DFT results

Formula & System & Method & Remark & Result \\
\hline
product complex (PC) for the ligand exchange Ga(CH$_{3}$)$_{3}$(g) + BBr$_{3}$(g) → Ga(CH$_{3}$)$_{2}$Br(g) + BBr$_{2}$CH$_{3}$(g) & singlet & ωB97X-D3(BJ) & - & ΔS(298 K, 1 bar) relative to separated reactants -175.2 J/(mol K); length of the additional Ga-Br bond between the two reactants 2.52 Å; MBO(Ga–Br) for the additional bond between reactants 1 and 2 0.50; Σq_Hirshfeld (atoms of reactant 1) 0.09 e \\
the reactant complex of the gas-phase protolysis Ta(CH3O)5 + HCl → Ta(CH3O)4Cl + CH3OH & singlet & ωB97X-D3(BJ) & - & ΔS(298 K, 1 bar) relative to separated reactants -133.6 J/(mol K); Σq_Hirshfeld (atoms of reactant 1) 0.09 e \\
product complex of the gas-phase abstraction Ni(tmeda)Cl2 + OH → Ni(CH3N(CH2)CH2CH2N(CH3)CH3)Cl2 + H2O & doublet; tmeda: tetramethylethylenediamine & ωB97X-D3(BJ) & spin-contaminated & ΔS(298 K, 1 bar) relative to separated reactants -151.2 J/(mol K); length of the additional Ni-O bond between the two reactants 2.27 Å; MBO(Ni–O) for the additional bond between reactants 1 and 2 0.31; Σq_Hirshfeld (atoms of reactant 1) 0.10 e; α minus β electron population on the first reactant's atoms 0.96 \\
intermediate in the insertion channel leading to W(SiHClF)F$_{5}$ in the gas-phase WF$_{6}$ + SiHCl reaction & singlet, with both the old and the new bonds, off the path & ωB97X-D3(BJ) & - & ΔS(298 K, 1 bar) relative to separated reactants -153.4 J/(mol K); length of the additional W-H bond between the two reactants 1.82 Å; MBO(W–H) for the additional bond between reactants 1 and 2 0.54; Σq_Hirshfeld (atoms of reactant 1) -0.08 e \\